First-principles data

Formula	Space group	Functional	Elastic stiffness c13 [GPa]	Elastic stiffness c33 [GPa]	Elastic stiffness c44 [GPa]	Hill-averaged Poisson ratio	Aggregate compressional wave velocity V$_P$ [km s⁻¹]	Aggregate shear-wave velocity V$_S$ [km s⁻¹]
HfCoP	#187	r²SCAN	139.2	223.8	98.80	0.320	5.441	2.797
YInSTe	#160	HSE06	11.66	24.17	8.97	0.255	2.889	1.656